| Formula | System | Theory | Remark | Result |
|---|---|---|---|---|
| amorphous In-Zn oxide (In:Zn = 5:1) | In atom (neighbours O at 2.08, 2.13, 2.17 and 2.20 Å; H at 1.86 Å; nearest metal In at 3.15 Å; 1.86 Å from the defect) at an O vacancy holding one H (charge +1; as H on metal; the missing O was bonded to 3 In; nearest metals In at 2.0 Å, In at 2.0 Å, In at 2.2 Å, Zn at 3.3 Å and In at 3.6 Å) | r2SCAN | such values missed their lab check, which had only other elements; a learned potential made the glass | quadrupole coupling C_Q of ¹¹⁵In 151 MHz; field-gradient asymmetry η 0.60 |
| amorphous In-Ga-O with In:Ga = 2:1 | In atom (bonded to 5 O and 1 H; to 6 O without the defect; 2.17 Å from the defect) at an O vacancy holding one H (charge +1; as H on metal; the missing O was bonded to 4 In; nearest metals In at 2.2 Å, In at 2.2 Å, In at 2.4 Å, In at 2.6 Å and In at 3.6 Å) | LAK on r2SCAN geometries | such values missed their lab check, which had only other elements; a learned potential made the glass | quadrupole coupling C_Q of ¹¹⁵In 259 MHz |